Crystal; Space group; Case; Method; Cell volume per atom [Å³ per atom]
Pb2Sc7N6; P63/mmc; no spin; r2SCAN+rVV10; 14.1
tetragonal GaRbTe2; I-42d; -; DFT (PBEsol); 36.6
triclinic Al2In6N10SnZn; P1; -; DFT (r2SCAN); 14.0
Ag3CuIn2(SO4)6; P-1; -; r2SCANh; 13.0
tetragonal CdGeN2; I-42d; -; HSE06+D3; 12.7
tetragonal AlBr3La2Yb; P4/mmm; -; r2SCAN+rVV10; 32.1
monoclinic K7SbSc8Se18; C2/m; -; r2SCAN+rVV10; 27.0
hexagonal Cs3GdLu2O6; P63/mcm; -; DFT (r2SCAN); 18.1
monoclinic Cu3Pt8Ta; C2/m; -; DFT (r2SCAN); 14.6
Ba2Sr2NiFeMo2O12; Pmmm; -; DFT (r2SCAN); 12.7
rhombohedral Fe16Ge7NaO32; R3m; -; r2SCAN+U; 10.9
triclinic B16Cu15LiOSe31; P1; -; r2SCANh; 16.7